Calculated properties

Q: What does DFT (r2SCAN) give for Zn at the [1-100](11-23) STGB in hcp Ru (tilt axis [1-100], boundary plane (11-23)) (one solute atom per 0.83 nm²) (remark: only its sign was checked against measurements; the host has moments that may be an artifact)?
A: The Rice-Wang change in the work of separation per solute atom (negative if embrittling) (solute at its most stable site on either fracture surface) is -0.98 eV and the change in the work of separation per area (solute at its most stable site on either fracture surface) is -0.19 J/m².

Task: estimate the RPBE result for Cl-doped Σ9 (114)[1-10] symmetric tilt grain boundary of fcc Cu (one solute atom per 1.08 nm²) (remark: only its sign in r2SCAN was checked against measurements).
Answer: Rice-Wang change in the work of separation per solute atom (negative if embrittling) (solute left where the cleavage finds it) -2.30 eV

Q: What does DFT-PBEsol give for N at the Σ7 symmetric tilt grain boundary of bcc Mo with boundary plane (321) and tilt axis [-111] (one solute atom per 0.93 nm²) (remark: only its sign in r2SCAN was checked against measurements)?
A: The Rice-Wang change in the work of separation per solute atom (negative if embrittling) (solute left where the cleavage finds it) is -0.41 eV.

Task: estimate the DFT-PBEsol result for W replacing Al at the (112)[1-10] STGB in θ-CuAl2 (one solute atom per 0.83 nm²) (remark: not checked against measurements; the fracture surfaces are metastable).
Answer: Rice-Wang change in the work of separation per solute atom (negative if embrittling) (solute at its most stable site on either fracture surface) 0.18 eV